compound & symmetry & system & method & remark & result \\
\hline
aqueous cleavage of the Si-Si bond of Si(OH)3-SiH2BH3⁻ (a cluster model of boron-doped silicon) by water & - & model with 3 extra explicit waters, reacting associatively in pure water & LC-ωPBE-D3(BJ)/SMD//B3LYP-D4 & this method missed its lab check & Gibbs free energy of the reactant complex relative to the separated reactants at 25 °C 12.3 kJ mol⁻¹; Gibbs energy change at 25 °C on going from the separated reactants to transition state 1 (Si-O formation accompanied by 2 H transfers) 109.3 kJ mol⁻¹; G(adduct intermediate) − G(separated reactants) at 25 °C 107.5 kJ mol⁻¹; free energy of the second transition state (Si–Si bond breaking with hydrogen transfer) with respect to the isolated reactants at 25 °C 172.3 kJ mol⁻¹; relative Gibbs energy of the post-reaction complex (25 °C, separated reactants as zero) -87.2 kJ mol⁻¹ \\
Ti$_{5}$Si$_{3}$ & P6$_{3}$/mcm & B bound to the Si vacancy, 9 Ti around B, vacancy creation plus B insertion, α-boron and elemental Si reservoirs & r²SCAN+rVV10 on rescaled r²SCAN geometries & not checked against measurements & heat of solution without zero-point correction 1.25 eV \\
amorphous SiO2 with 4.1 F per nm² & - & etch step (*O)SiF3 + HCl(g) → *OH + SiClF3(g) (HCl breaking the last Si-O back bond; once the site has reacted with 2 HF), at the Si that starts bonded to F at 1.56, F at 1.57, F at 1.57 and O at 1.60 Å, whose 1.60 Å bond breaks, 1.45 nm² cell & HSE06-D3(BJ)//r²SCAN+rVV10 with a ωB97M-V cluster correction & r2SCAN+rVV10 missed its lab check on barriers; one patch of a glass that a learned potential made; one site of one small amorphous model; the surface is metastable, as it has a lower form & ΔE‡ relative to the adsorbed reactants 1.56 eV; TS energy relative to isolated reactants 1.34 eV; backward activation energy E$_{a}$,b (adsorbed products as reference) 1.20 eV; overall activation energy (maximum energy rise from any state to any later state, desorption included) 1.56 eV \\
uncovered (111) face of aluminum & - & C atom (bonded to O and 2 C) of intact adsorbed hexafluoroacetylacetone (enol), surface coverage 0.91 nm⁻² & PBEsol ΔSCF on r²SCAN+rVV10 geometries & not checked against measurements & core-level C 1s binding-energy shift (relative to C bonded to O and 2 C in gaseous Hhfac, 1.23, 1.43 and 1.54 Å from its heavy neighbours, after adding the adsorbate-free surface's work function) -4.18 eV \\
zinc-blende GaP & - & complex formed by a substitutional Zn impurity at the Ga site and a substitutional Cd impurity at the Ga site, charge -1, spin 1/2, about Cs symmetry, nucleus: Cd with 4 P at 2.48 to 2.55 Å, part of the defect, 2.55 Å from the atom with the most spin & DFT-HSE06 & the isotropic part lacks core polarization & isotropic part of the hyperfine interaction with cadmium-111 148 MHz; axial hyperfine parameter b of ¹¹¹Cd (defined by A∥ = a + 2b) -34.5 MHz \\
amorphous indium gallium zinc oxide with an atomic ratio of In:Ga:Zn = 1:2:1 & - & O atom (neighbours Zn at 1.92 Å (which has 3 O), Ga at 2.00 Å (4 O), Zn at 2.10 Å (5 O), In at 2.11 Å (4 O); 2.46 Å from the defect) at an O vacancy holding one H (charge +1; as H on metal; the missing O was bonded to 1 In, 1 Ga and 1 Zn; nearest metals Ga at 1.8 Å, Zn at 2.3 Å, In at 2.6 Å, Ga at 3.2 Å and Zn at 3.3 Å) & HSE06 ΔSCF on r²SCAN geometries & not checked against measurements; a learned potential made the glass; without the cell's charged background, about 0.2 eV higher per unit of positive charge & O 1s binding energy relative to the average for oxygen in the defect-free film 0.65 eV \\
a-GaZnO (Ga:Zn = 1:5) & - & O atom (neighbours Zn at 1.77 Å (which has 2 O), Zn at 1.91 Å (4 O), Zn at 1.92 Å (4 O); 3.07 Å from the defect) at an O vacancy (charge +2; the missing O was bonded to 1 Ga and 2 Zn; nearest metals Ga at 1.8 Å, Zn at 2.1 Å, Zn at 2.5 Å, Zn at 3.2 Å and Zn at 3.6 Å) & DFT-r2SCAN & such values missed their lab check; a learned potential made the glass; the sign means little, as η is near 1 & NQCC C_Q for ¹⁷O 3.66 MHz; quadrupolar asymmetry parameter η$_{Q}$ 0.99 \\
the reaction SiH3Cl* → SiH3* + Cl* on Si-terminated IrSi(011) (axes b < a < c) precovered with 19.1 Ir per nm² & - & 1.57 nm² cell & harmonic transition-state theory on RPBE//rev-vdW-DF2 & the path may rise further; only an estimate, as no saddle converged; may be too fast, as any rise to the separated fragments isn't counted; a reactant or product has no intact minimum; further bonds break past the saddle & log10 of the reactive sticking probability at 300 °C -7.1 \\
acetylacetone (enol) adsorbed on bare amorphous HfO2 & - & coverage 0.84 × 10¹⁴ cm⁻², molecular state & r²SCAN+rVV10 & one small patch, and a learned potential made the glass; at best metastable, as a reacted form is lower in r2SCAN+rVV10 & adsorbate charge state from Bader charge analysis (net charge, electron gain negative) -0.10 e; vacuum level shift upon adsorption -0.44 eV \\
(010)-oriented β-Ga$_{2}$O$_{3}$ with a hydroxylated surface (terminal OH: 5.8 × 10¹⁴ cm⁻², bridging OH: 5.8 × 10¹⁴ cm⁻²) & - & Si atom (in Cl5Si2; bonded to 3 Cl and Si) of the adsorbed product of the step O-H* + Si2Cl6 → O-Si(SiCl3)Cl2* + HCl (SiCl3 = trichlorosilyl), surface coverage 0.73 nm⁻² & HSE06 ΔSCF on r²SCAN+rVV10 geometries & not checked against measurements; the product may have lower forms & Si 2p3/2 binding energy shift relative to Si bonded to 3 Cl and Si in gas-phase Si$_{2}$Cl$_{6}$ -1.52 eV \\
a-InGaO (In:Ga = 2:1) & - & O atom (bonded to 2 In and 1 Ga at 1.85 to 2.15 Å), quenched structure 5, no defects & r²SCAN with semicore states & such values missed their lab check; a learned potential made the glass & NQCC C_Q for ¹⁷O 5.98 MHz \\
cubic BAs & - & complex formed by a B vacancy and antisite As on the B sublattice, charge -1, atom: As with 4 As at 2.37 to 2.40 Å, part of the defect & HSE06 ΔSCF on r²SCAN geometries & such values missed their lab check; one k-point can split like atoms by about 0.3 eV & As 3d core-level shift relative to the perfect crystal 0.09 eV \\